{"formula": "aqueous cleavage of the Si-Sb bond of SiH2(OH)-SbH2 (a cluster model of antimony-doped silicon) by water", "case": "3 additional explicit water molecules, pure water, direct pathway without an adduct", "xc": "ωB97M-V/C-PCM//B3LYP-D4", "remark": "this method missed its lab check; the change with temperature is unreliable", "base-10 logarithm of the per-bond Eyring rate (s⁻¹) in neat water at 80 °C": 3.0, "base-10 logarithm of the per-bond Eyring rate (s⁻¹) in neat water at 160 °C": 3.5}
{"formula": "aqueous cleavage of the B-N bond of B(OH)2-NHB(NH2)2 (a cluster model of boron nitride) by H3PO4", "case": "plus 3 explicit H2O, etchant conc. 1 M, proceeding associatively", "xc": "PBE0-D3(BJ)/SMD//B3LYP-D4", "remark": "this method missed its lab check; the change with temperature is unreliable", "log10 k (Eyring, per bond, k in s⁻¹, 80 °C, 1 M etchant)": 5.6, "log10 k (Eyring, per bond, k in s⁻¹, 160 °C, 1 M etchant)": 4.9}
{"formula": "the aqueous cleavage of the W-O bond of WO2(OH)-OWO2OH (a cluster model of WO3) by OH⁻", "case": "6 further explicit waters, etchant at 1 mol/L, hydrolysis", "xc": "PBE0-D3(BJ)/SMD//B3LYP-D4", "remark": "this method missed its lab check; the change with temperature is unreliable; the metal has fewer neighbors than in many solids, so may react far more easily than its film; the metal may hold too few waters; ωB97M-V's barriers on metals are below measured ones; forms with a further bridge, which can be much lower, were left out", "log10 k (Eyring, per bond, k in s⁻¹, 80 °C, 1 M etchant)": 10.9}
{"formula": "the aqueous cleavage of the Si-Si bond of Si(OH)-Si across the dimer of a nine-atom cage cut from Si(100) and capped with H (a cluster model of silicon) by water", "case": "3 further explicit waters, in pure water, direct path with no adduct", "xc": "LC-ωPBE-D3(BJ)/SMD//B3LYP-D4", "remark": "this method missed its lab check; the change with temperature is unreliable; a lower path may exist", "base-10 logarithm of the per-bond Eyring rate (s⁻¹) in neat water at 80 °C": -1.2, "base-10 logarithm of the per-bond Eyring rate (s⁻¹) in neat water at 160 °C": -0.2}
{"formula": "HF2⁻-induced splitting of the Hf–O bond in a water-solvated hafnium silicate cluster (HfF3-OSi(OH)3)", "case": "3 additional explicit H₂O, etchant at 1 mol L⁻¹, path starting with binding of the new group at the metal center", "xc": "r2SCAN-D4/SMD//B3LYP-D4", "remark": "this method missed its lab check; the change with temperature is unreliable; the metal has fewer neighbors than in many solids, so may react far more easily than its film; the metal may hold too few waters; ωB97M-V's barriers on metals are below measured ones; forms with a further bridge, which can be much lower, were left out", "log10 k (Eyring, per bond, k in s⁻¹, 80 °C, 1 M etchant)": 7.0}
{"formula": "Si-H cleavage reaction between the F⁻ anion and silicon in aqueous media (cluster model: SiH(SiH3)2-H)", "case": "1 further explicit water, etchant at 1 mol/L, associative path", "xc": "DLPNO-CCSD(T)/CBS//B3LYP-D4 plus ωB97M-V/SMD solvation", "remark": "this method missed its lab check; the change with temperature is unreliable; with so few waters the separated reactants lie too high, so the etchant seems too reactive", "log10 k (Eyring, per bond, k in s⁻¹, 80 °C, 1 M etchant)": 0.4}
{"formula": "the aqueous cleavage of the Si-C bond of Si(OH)2F-CH3 (a cluster model of a low-k organosilicate) by OH⁻", "case": "3 further explicit waters, etchant at 1 mol/L, associative path", "xc": "r2SCAN-D4/SMD//B3LYP-D4", "remark": "this method missed its lab check; the change with temperature is unreliable", "log10 k (Eyring, per bond, k in s⁻¹, 80 °C, 1 M etchant)": -7.0}
{"formula": "the aqueous cleavage of the Si-Si bond of Si(OH)F-Si on an edge of a ten-atom cage cut from silicon and capped with H, as on a (100) face (a cluster model of silicon) by HF", "case": "3 further explicit waters, etchant at 1 mol/L, associative path", "xc": "r2SCAN-D4/SMD//B3LYP-D4", "remark": "this method missed its lab check; the change with temperature is unreliable", "log10 k (Eyring, per bond, k in s⁻¹, 80 °C, 1 M etchant)": 3.5}
{"formula": "aqueous cleavage of the In-O bond of In(OH)2(H2O)-OSn(OH)3 (a cluster model of an oxide of In, Ga, Zn or Sn, such as IGZO or ITO) by water", "case": "hydrolysis pathway, in pure water, 3 extra water molecules treated explicitly", "xc": "LC-ωPBE-D3(BJ)/SMD//B3LYP-D4", "remark": "this method missed its lab check; the change with temperature is unreliable; the metal has fewer neighbors than in many solids, so may react far more easily than its film; the metal may hold too few waters; ωB97M-V's barriers on metals are below measured ones; forms with a further bridge, which can be much lower, were left out", "base-10 logarithm of the per-bond Eyring rate (s⁻¹) in neat water at 80 °C": 7.3, "base-10 logarithm of the per-bond Eyring rate (s⁻¹) in neat water at 160 °C": 8.0}
{"formula": "aqueous-phase F⁻ attack that cleaves the Si–N bond of the SiN_x model cluster Si(OH)F2-NHSiH3", "case": "plus 3 explicit H2O, etchant conc. 1 M, proceeding associatively", "xc": "r2SCAN-D4/SMD//B3LYP-D4", "remark": "this method missed its lab check; the change with temperature is unreliable; ωB97M-V's Si-N barriers are far below those from measured etch rates", "log10 k (Eyring, per bond, k in s⁻¹, 80 °C, 1 M etchant)": 4.6}
{"formula": "H3O⁺-assisted cleavage of the Y–O bond by HF in water for the YF2(H2O)-OY(OH)2(H2O) cluster model of Y2O3", "case": "reactants plus 3 explicit H2O, preformed etchant complex conc. 1 M, incoming group attaches to the metal first", "xc": "ωB97M-V/C-PCM//B3LYP-D4", "remark": "this method missed its lab check; the change with temperature is unreliable; the metal has fewer neighbors than in many solids, so may react far more easily than its film; the metal may hold too few waters; ωB97M-V's barriers on metals are below measured ones; forms with a further bridge, which can be much lower, were left out", "log10 of the Eyring rate constant per bond (s⁻¹) at 80 °C and 1 M preassociated etchant": 4.4}
{"formula": "oxidation of the Ge–Sn bond in the GeSn cluster model GeH2(OH)-SnH3 by H2O2 in aqueous solution", "case": "one-step oxidation, [etchant] = 1 M, 3 extra explicit H2O", "xc": "LC-ωPBE-D3(BJ)/SMD//B3LYP-D4", "remark": "this method missed its lab check; the change with temperature is unreliable; B3LYP-D4 and ωB97M-V disagree, so the saddle may be misplaced", "log10 k (Eyring, per bond, k in s⁻¹, 80 °C, 1 M etchant)": -15.5}
{"formula": "aqueous-phase oxidation by the HO2⁻ anion of the Si-Si bond in SiF2-Si on a silicon (100) surface modeled by an edge of a ten-atom silicon cage with H termination", "case": "microsolvated by 3 additional H2O, c(etchant) = 1 mol/L, oxidation in multiple steps", "xc": "PBE0-D3(BJ)/SMD//B3LYP-D4", "remark": "this method missed its lab check; the change with temperature is unreliable; rough, as its top isn't a saddle", "log10 k (Eyring, per bond, k in s⁻¹, 80 °C, 1 M etchant)": 6.0}
{"formula": "Si-O bond breaking by NH2O⁻ in the water-solvated Si(CH3)3-OSiH3 cluster model of a low-permittivity organosilicate", "case": "plus 3 explicit H2O, etchant conc. 1 M, proceeding associatively", "xc": "r2SCAN-D4/SMD//B3LYP-D4", "remark": "this method missed its lab check; the change with temperature is unreliable", "log10 k (Eyring, per bond, k in s⁻¹, 80 °C, 1 M etchant)": 2.5}
{"formula": "the aqueous cleavage of the In-O bond of In(OH)2(H2O)-OIn(OH)2(H2O) (a cluster model of In2O3) by OH⁻", "case": "3 further explicit waters, etchant at 1 mol/L, hydrolysis", "xc": "r2SCAN-D4/SMD//B3LYP-D4", "remark": "this method missed its lab check; the change with temperature is unreliable; the metal has fewer neighbors than in many solids, so may react far more easily than its film; the metal may hold too few waters; ωB97M-V's barriers on metals are below measured ones; forms with a further bridge, which can be much lower, were left out", "log10 k (Eyring, per bond, k in s⁻¹, 80 °C, 1 M etchant)": 8.9}
{"formula": "the aqueous cleavage of the Sn-O bond of Sn(OH)3-OSn(OH)3 (a cluster model of SnO2) by OH⁻", "case": "2 further explicit waters, etchant at 1 mol/L, hydrolysis", "xc": "ωB97M-V/C-PCM//B3LYP-D4", "remark": "this method missed its lab check; the change with temperature is unreliable; the metal has fewer neighbors than in many solids, so may react far more easily than its film; the metal may hold too few waters; ωB97M-V's barriers on metals are below measured ones; forms with a further bridge, which can be much lower, were left out", "log10 k (Eyring, per bond, k in s⁻¹, 80 °C, 1 M etchant)": 5.3}